crystal	space group	theory	result
CaLa2MgN	P4/mmm	r2SCAN+rVV10	field gradient Vzz (N) 2.11 ×10²¹ V/m²; field gradient's asymmetry (N) 0.00; quadrupole coupling size (N) 1.04 MHz; highest NQR line (N) 0.781 MHz
EuAgIn	Imm2	r2SCAN	field gradient Vzz (Ag) 10.3 ×10²¹ V/m²; field gradient's asymmetry (Ag) 0.28; field gradient Vzz (In) 2.37 ×10²¹ V/m²; field gradient's asymmetry (In) 0.13; quadrupole coupling size (In) 44.2 MHz; highest NQR line (In) 7.36 MHz
La6Ge3N2	I4/mmm	r2SCAN	field gradient Vzz (N) -0.19 ×10²¹ V/m²; field gradient's asymmetry (N) 0.00; quadrupole coupling size (N) 0.094 MHz; highest NQR line (N) 0.070 MHz
tetragonal HfTaGa6	P4/mmm	r2SCAN	field gradient Vzz (Hf) -2.67 ×10²¹ V/m²; field gradient's asymmetry (Hf) 0.00; quadrupole coupling size (Hf) 217 MHz; highest NQR line (Hf) 46.6 MHz; field gradient Vzz (Ta) -16.2 ×10²¹ V/m²; field gradient's asymmetry (Ta) 0.00
monoclinic Ni4GeSi3	P21/m	r2SCAN	field gradient Vzz (Ge) -5.32 ×10²¹ V/m²; field gradient's asymmetry (Ge) 0.94; quadrupole coupling size (Ge) 25.2 MHz; highest NQR line (Ge) 3.89 MHz
orthorhombic Bi2TiO5	Cmc21	r2SCAN	field gradient Vzz (Bi) -49.9 ×10²¹ V/m²; field gradient's asymmetry (Bi) 0.51; quadrupole coupling size (Bi) 509 MHz; highest NQR line (Bi) 83.0 MHz; field gradient Vzz (Ti) 3.74 ×10²¹ V/m²; field gradient's asymmetry (Ti) 0.60
cubic K2NaInH6	Fm-3m	r2SCAN	field gradient Vzz (K) 0.00 ×10²¹ V/m²; field gradient Vzz (Na) 0.00 ×10²¹ V/m²; field gradient Vzz (In) 0.00 ×10²¹ V/m²; field gradient Vzz (H) 0.50 ×10²¹ V/m²; field gradient's asymmetry (H) 0.00; quadrupole coupling size (H) 0.035 MHz
Hf6RhBi2	P-62m	r2SCAN	field gradient Vzz (Rh) 17.4 ×10²¹ V/m²; field gradient's asymmetry (Rh) 0.00; field gradient Vzz (Bi) -4.98 ×10²¹ V/m²; field gradient's asymmetry (Bi) 0.00; quadrupole coupling size (Bi) 50.8 MHz; highest NQR line (Bi) 8.47 MHz
CsCuMnCl5	C2/c	r2SCAN+U+rVV10	field gradient Vzz (Cs) 5.22 ×10²¹ V/m²; field gradient's asymmetry (Cs) 0.22; quadrupole coupling size (Cs) 0.433 MHz; highest NQR line (Cs) 0.092 MHz; field gradient Vzz (Cu) -15.1 ×10²¹ V/m²; field gradient's asymmetry (Cu) 0.01
monoclinic C6H5O3N	P21/m	r2SCAN+rVV10	field gradient Vzz (N) 4.37 ×10²¹ V/m²; field gradient's asymmetry (N) 0.28; quadrupole coupling size (N) 2.16 MHz; highest NQR line (N) 1.77 MHz
rhombohedral Ba2Pd6SnP	R-3m	r2SCAN	field gradient Vzz (Ba) -1.72 ×10²¹ V/m²; field gradient's asymmetry (Ba) 0.00; quadrupole coupling size (Ba) 9.81 MHz; highest NQR line (Ba) 4.91 MHz; field gradient Vzz (Sn) -21.0 ×10²¹ V/m²; field gradient's asymmetry (Sn) 0.00
ScNiRuZn	Pmmm	r2SCAN	field gradient Vzz (Zn) -3.11 ×10²¹ V/m²; field gradient's asymmetry (Zn) 0.86; quadrupole coupling size (Zn) 9.18 MHz; highest NQR line (Zn) 2.49 MHz
BiPt3O8	P63mc	r2SCAN	field gradient Vzz (Bi) -16.6 ×10²¹ V/m²; field gradient's asymmetry (Bi) 0.00; quadrupole coupling size (Bi) 170 MHz; highest NQR line (Bi) 28.3 MHz
orthorhombic LiO2	Immm	r2SCAN	field gradient Vzz (Li) -0.07 ×10²¹ V/m²; field gradient's asymmetry (Li) 0.66; quadrupole coupling size (Li) 0.072 MHz; highest NQR line (Li) 0.039 MHz; field gradient Vzz (O) 22.3 ×10²¹ V/m²; field gradient's asymmetry (O) 0.87
monoclinic Na3Np2VSe6	C2/m	r2SCAN	field gradient Vzz (V) -1.23 ×10²¹ V/m²; field gradient's asymmetry (V) 0.80; quadrupole coupling size (V) 1.55 MHz; highest NQR line (V) 0.310 MHz
orthorhombic ZrTa2Si	Cmcm	r2SCAN	field gradient Vzz (Zr) -4.48 ×10²¹ V/m²; field gradient's asymmetry (Zr) 0.33; quadrupole coupling size (Zr) 19.1 MHz; highest NQR line (Zr) 5.61 MHz; field gradient Vzz (Ta) 15.9 ×10²¹ V/m²; field gradient's asymmetry (Ta) 0.64